DFT results

crystal	symmetry	system	experimental value	method	remark	E_surf [J m⁻²]
SiC (silicon carbide)	Cm, no. 8	(010) face, 7.2 Å film	SiC (hexagonal, P63mc): mean surface energy = 3 J/m²	RPBE	doubtful: it includes the strain energy of another functional's geometry	0.79
rock-salt NaCl	Fm-3m	(110) surface, 6.0 Å film	NaCl (Fm-3m): surface energy = 0.3 J/m² (single crystal)	DFT-PBE	-	0.33
yttrium aluminum nitride YAl3N4	P3m1, no. 156	(11-20) face, 4.9 Å film	-	DFT-PBEsol	doubtful: it includes the strain energy of another functional's geometry	1.69
Co-Al compound CoAl3	P4/mmm, no. 123	(110) face, 3.9 Å film	-	CHGNet 0.3.0 (machine-learned potential)	-	0.97
Zn2SeTe	P3m1, no. 156	(11-20) face, 8.4 Å film	-	SevenNet-0 (machine-learned potential)	-	0.18
scheelite calcium tungstate	-	(001) face, 11.5 Å film	-	PET-MAD-S 1.6 (machine-learned potential)	-	0.57
gallium aluminum antimonide GaAlSb2	P3m1, no. 156	(11-20) face, 8.8 Å film	-	DFT-PBEsol	doubtful: it includes the strain energy of another functional's geometry	0.52
rock-salt hafnium nitride	-	(001) face, 15.9 Å film	-	DFT-PBE	-	1.47